Computed values

Crystal  Symmetry  Theory  Remark  Result
Cu3FNi4O27P8Rb  P1  r²SCAN+U  the magnetic order is undecided  largest local moment 1.73 μB; saturation magnetic polarisation Js 0.02 T; lowest energy among non-FM spin configurations, referenced to FM -4 meV per magnetic atom
Ba3La2Sb3  P63/mcm  DFT (r2SCAN)  -  largest local moment 0.37 μB; saturation magnetic polarisation Js 0.00 T; magnitude of the spin polarization at the Fermi level 0.00 %; lowest energy among non-FM spin configurations, referenced to FM -6 meV per magnetic atom